Calculated properties

Calculations on O6Pb2SiTi (P4/mmm) with DFT-r2SCAN yield a mh* (harmonic average over directions) of 0.422 m_0.
Calculations on Ba3O4Zn (R-3c) with MACE-MPA-0 (machine-learned potential) yield an isotropic shear modulus μ (Hill approximation) of 31.76 GPa, an E_Hill of 82.45 GPa, an elastic constant C11 of 128.6 GPa, an elastic constant C12 of 54.62 GPa, an elastic constant C13 of 44.13 GPa and an elastic constant C33 of 85.56 GPa.
With PET-MAD-S 1.6+D3(BJ) (machine-learned potential), we obtain for C2H4Bi4 (Cc) a volume per atom of 21 Å³/atom.
Calculations on C20H20AsF6O4S12 (P-1) (at p = 2 GPa) with rVV10 (remark: without LO-TO splitting) yield a highest Γ-point phonon frequency of 3104 cm-1.